Computed values

formula, space group, case, functional, result
ReAlGe, P4/nmm, -, r2SCAN-L, effective mass of electrons 0.42 m_e
Pb2Fe2OS2F2, "I4/mmm, tetragonal", under biaxial strain of -2% in the (001) plane, BEEF-vdW, magnetization M 0.87 μB per atom